When one niobium atom incorporated on the titanium sublattice of Al<sub>3</sub>Ti at 1.3 Å below the aluminum-terminated (110) face is calculated with RPBE on rescaled rev-vdW-DF2 geometries (remark: the same calculation in rev-vdW-DF2 missed its lab check on pure metals), the substitution energy of Nb for Ti relative to bulk Nb and bulk Ti is -0.15 eV and the energy of the impurity at this site relative to the same kind of site 4.0 Å deep (negative means more stable here) is -0.04 eV.
We ran DFT-HSE06 on a complex of an interstitial hydrogen atom and hafnium-site strontium in HfZrO<sub>4</sub> (hafnium zirconate) (Pc) (polar orthorhombic phase, Hf and Zr in alternate (001) planes, charge 0, spin 1/2, about C1 symmetry, nucleus: Zr with 7 O at 2.02 to 2.29 Å, 4.02 Å from the atom with the most spin) (remark: this charge is never the stable one; the isotropic part is numerically unsure by about 3 MHz; the isotropic part lacks core polarization) and found that its ⁹¹Zr isotropic hyperfine coupling constant is -16.4 MHz.
When a Zn atom (neighbours O at 1.89, 2.02, 2.06 and 2.15 Å; nearest metal Ga at 2.80 Å; 2.44 Å from the defect) at interstitial H (charge +1; as a hydroxyl; nearest metals Zn at 2.4 Å, Zn at 2.5 Å, Zn at 2.5 Å, Ga at 3.0 Å and Zn at 3.0 Å) in gallium zinc oxide (amorphous, 1 Ga per 1 Zn) is calculated with DFT-r2SCAN (remark: such values missed their lab check; a learned potential made the glass), the ⁶⁷Zn NQCC (C_Q) is -25.2 MHz and the electric field gradient asymmetry parameter is 0.56.
We ran harmonic transition-state theory on RPBE//rev-vdW-DF2 on the reaction WH2Cp2* → WH2(Cp)* + (Cp)* on W(110) (remark: an adsorbate's ring lies on the surface, and has nearly left its metal; the barrier may be too low, as DFT didn't follow the whole path; the barrier may be far too high, as the path may not begin at the reactant's lowest pose; it probably has a faster way to split) and found that its lg(k<sub>fwd</sub>/s⁻¹) at 200 °C is 8.7, its lg(k<sub>fwd</sub>/s⁻¹) at 300 °C is 9.4 and its lg(k<sub>fwd</sub>/s⁻¹) at 400 °C is 9.9.
When [TiCl<sub>3</sub>(H<sub>2</sub>O)<sub>3</sub>]⁰(aq) (octahedral, S = 1/2) is calculated with B3LYP-D4/C-PCM with no outer waters, the bond length r(O-H) at the H bearing the most positive charge is 0.972 Å, the zero-point energy is 199.6 kJ/mol and the co-ordination number of the titanium centre is 6.
We ran r2SCAN+rVV10 on an O atom (bonded to C and Si, and to Zr of the surface) of intact adsorbed SiMe3(OMe) on hydroxylated (-111) face of monoclinic-phase ZrO<sub>2</sub> bearing 4.5 bridging OH groups per square nanometer (adsorption density 0.75 nm⁻²) (remark: a bond of the surface opens) and found that its r(O-C) is 1.45 Å, its r(O-Si) is 1.71 Å, its distance from adsorbate O to the bonded surface Zr atom is 2.38 Å and its vertical distance above the highest heavy atom of the adsorbate-free surface is 1.1 Å.
When one additional O atom incorporated in an amorphous TaC matrix (single supercell, lowest-energy position, d(Ta) = 2.02, 2.02, 2.06 Å) is calculated with DFT-r2SCAN (remark: a most stable site has a host atom moved to another place, and a lower one may have been missed; a learned potential made the glass), the lowest of the three normal-mode frequencies of oxygen in a rigid host is 216 cm-1, the O vibrational frequency (host atoms fixed, middle of three modes) is 451 cm-1 and the O vib. freq. (highest of 3, fixed host) is 677 cm-1.
When the reaction HF(g) → F(surface) + 1/2 H2(g) on initially bare Rh(111), after adsorbing 4.0 F per nm² (0.75 nm² cell) is calculated with RPBE//r2SCAN+rVV10 (remark: r2SCAN+rVV10 missed its lab check; r2SCAN+rVV10's magnetism here may be an artefact), the cumulative average reaction energy up to this coverage, starting from zero is 0.48 eV.
When the reaction In* + 3 F* + N2H4(g) → In vacancy + InF3(N2H4)(g) at a top In atom (originally bonded to 3 O and 3 F) on fluorinated bixbyite In2O3(111), with 3.4 F per nm² (1.78 nm² cell) is calculated with ωB97M-V//r2SCAN+rVV10 (remark: not checked against measurements), the overall reaction energy per removed atom is 5.11 eV.
When one H2 molecule in a-LaAlO<sub>3</sub> is calculated with r2SCAN on r2SCAN+rVV10 geometries (remark: not checked against measurements; a learned potential made the glass; for the intact gas, which may also react with the glass; in some cells the gas reacts beyond the saddle, or a lower path may be missing), the permeation energy barrier ΔE<sub>perm</sub> (top of the easiest pathway through the glass, with the free gas as zero), median value for 5 cells is 1.43 eV.
We ran LAK on r2SCAN geometries on ZnS in the cubic F-43m structure with 3.12% of the S atoms replaced by Br (8.0×10²⁰ cm⁻³) (non-SOC calculation, ordered array of neutral impurities, host at its undoped r2SCAN lattice constants) (remark: not checked against measurements; the sampled k-points may miss some valleys) and found that its E<sub>F</sub> relative to the CB edge (undoped host, equal number of excess electrons, jellium countercharge) is 0.922 eV.
We ran r2SCAN+rVV10//rev-vdW-DF2 on CH<sub>3</sub>CH<sub>2</sub>CHC(ads) → CH<sub>3</sub>CHCHC(ads) + H(ads) on C54-TiSi<sub>2</sub>(131) (Si/Ti termination, a < b < c) (remark: the same calculation in rev-vdW-DF2 missed its lab check) and found that its E<sub>TS</sub> − E<sub>IS</sub>, with the adsorbed reactant as initial state is 0.43 eV.